First-principles data

Formula; System; Functional; Remark; ¹¹⁵In isotropic hyperfine coupling constant [MHz]; ¹¹⁵In hyperfine interaction along the principal axis of weakest coupling [MHz]; Principal ¹¹⁵In hyperfine coupling constant of intermediate magnitude [MHz]; ¹¹⁵In A-tensor principal value (largest by absolute value) [MHz]
amorphous InGaZnO4 of low density (5.53 g/cm³); "In atom (neighbours O at 2.09, 2.15, 2.21 and 2.32 Å; nearest metal Ga at 3.00 Å; 2.01 Å from the defect) with the most spin in its sphere at an O vacancy (charge +1; the missing O was bonded to 2 In and 1 Ga; nearest metals In at 2.0 Å, In at 2.2 Å, Ga at 2.8 Å, Zn at 3.8 Å and Zn at 4.0 Å)"; r2SCAN meta-GGA; "not checked against measurements; a learned potential made the glass; this method's Ga and In couplings were 30 to 70% too small in two measured radicals; the isotropic part lacks core polarization; this form is never the stable one in HSE06"; 3572; 3489; 3496; 3732